Calculated properties

| compound | space group | functional | result |
|---|---|---|---|
| C16H10Br2O3 | P-1 | r²SCAN+rVV10 | calculated band-gap energy 2.70 eV |
| monoclinic TcNa₄N₃ | Cc | r²SCAN + spin-orbit coupling | energy separation of the spin-split valence bands 4 meV; spin-splitting energy ΔE (CB) 17 meV; spin-splitting strength α in the conduction band 0.13 eV Å |
| orthorhombic ZnTe₂O₅ | Pbcn | r²SCAN | elastic stiffness C44 28.8 GPa; elastic stiffness C55 44.0 GPa; elastic stiffness C66 30.8 GPa |
| tetragonal Ga₂ZnNb | I4̄m2 | r²SCAN | avg. Im ε_inter for λ from 800 to 2500 nm 17 |